First-principles data

## AlGa2Li3O3S3 (No. 1)
PBE+D3(BJ) results
remark: doubtful: it includes the strain energy of another functional's geometry
Li3Ga2AlO6–Li3Ga2AlS6 mixing energy (C2/m endmembers as reference): 87.32 meV per atom